monoclinic MnBO3 [C2/c] | HSE06 | high-frequency dielectric constant: 4.40 | index of refraction (n): 2.10 | birefringence δ: 0.339 | reflectivity below the band gap: 0.126 | electronic polarizability: 5.81 Å³ per formula unit
α-magnesium hydride | r²SCAN | energy above the ground-state hull: 0.0 meV/atom | cohesive energy: 2.39 eV per atom | ρ: 1.45 g/cm^3 [measured: cohesive energy = 2.274 eV per atom (298.15 K, atomisation enthalpy at 298 K), density = 1.45 g/cm³]
hexagonal La4NS3Cl3 [P63mc], at a temperature of 300 K | r²SCAN | lattice thermal conductivity (kL): 0.91 W/mK | kL (no isotope scattering): 0.92 W/mK | lattice thermal conductivity κL for 100 nm grains: 0.74 W/mK | lattice thermal diffusivity (D_lat): 0.59 mm²/s | isochoric volumetric heat capacity: 1.55 MJ/(m³ K) | heat-capacity-weighted phonon–phonon linewidth in per cent of frequency: 4.3
trigonal SrSiTeO6 [P312], at a temperature of 300 K | r²SCAN | a-axis lattice thermal conductivity: 13 W/mK | κL along b: 13 W/mK | lattice thermal conductivity along the c axis: 6.3 W/mK
tetragonal BaSr3Ti4O12 [I4mm], holes | r2SCAN + SOC | Seebeck coefficient (1e+18 cm⁻³ doping, 600 K): 755 uV/K | Seebeck coefficient (1e+19 cm⁻³ doping, 600 K): 557 uV/K | Seebeck coefficient (1e+20 cm⁻³ doping, 600 K): 362 uV/K | Seebeck coefficient (1e+21 cm⁻³ doping, 600 K): 186 uV/K
orthorhombic Sb2TeS5 [Cmcm] | r2SCAN+rVV10 | bulk modulus (K): 21 GPa
Pu3Si2 [P21/c] | r²SCAN (remark: One compound that might be among its lowest competing phases, Pu5Si4 (structure by analogy, space group P4_12_12, with 36 atoms in its primitive cell), went uncalculated, so the energy above the hull may be too low) | energy above the ground-state hull: 43 meV/atom
tetragonal BaNdCuO2(BO3) [P4bm] | r2SCAN and HSE06 (remark: signs depend on the cell's orientation) | piezoelectric stress constant (e15): 0.24 C/m2 | piezoelectric stress constant (e31): 0.16 C/m2 | piezoelectric stress constant (e33): 1.41 C/m2
rhombohedral SrBiFeTiO6 [R3], at a temperature of 300 K | r2SCAN+U | a-axis lattice thermal conductivity of a single 100 nm grain: 2.1 W/mK | lattice thermal conductivity κL of an individual 100 nm crystallite along the b axis: 2.1 W/mK | κL along c in a single 100 nm grain: 1.8 W/mK
monoclinic lead sesquioxide [P21/c], electrons | r2SCAN + SOC | Seebeck coefficient (1e+18 cm⁻³ doping, 900 K): -709 uV/K | Seebeck coefficient (1e+19 cm⁻³ doping, 900 K): -519 uV/K | Seebeck coefficient (1e+20 cm⁻³ doping, 900 K): -320 uV/K | Seebeck coefficient (1e+21 cm⁻³ doping, 900 K): -123 uV/K
monoclinic magnesium metagermanate [P21/m], at a temperature of 600 K | r2SCAN+rVV10 | heat-carrier mean free path (median): 13 nm | median phonon group velocity (heat-carrying modes): 3.7 km s⁻¹ | median relaxation time of heat-carrying phonons: 3.4 ps
LiScSe2 [R-3m] | r²SCAN | vibrational free energy F_vib at T = 50 K: 31 meV/atom | vibrational free energy F_vib at T = 100 K: 28 meV/atom | vibrational free energy F_vib at T = 200 K: 10 meV/atom | vibrational free energy F_vib at T = 298 K: -19 meV/atom | vibrational free energy F_vib at T = 600 K: -151 meV/atom | vibrational free energy F_vib at T = 1000 K: -385 meV/atom